PBEsol ΔSCF on r2SCAN+rVV10 geometries run on hydroxylated m-HfO2(001) at a bridging OH coverage of 7.6 nm⁻², surface Hf atom (bonded to 6 O, and to Cl of the adsorbate; 1.1 Å below the adsorbate-free surface's top heavy atom; Hf-O 2.04 to 2.22 Å, Hf-adsorbate Cl 2.73 Å) beside intact adsorbed SiCl4, surface coverage 0.95 nm⁻² (remark: its lab check passed, but had no case like this; its calibration, in a metal, may not carry over; less sure for a transition metal in a compound) finished: Hf 4f7/2 core ionization energy (relative to the vacuum level of the surface with no adsorbate, calibrated using one experimental peak) = 21.45 eV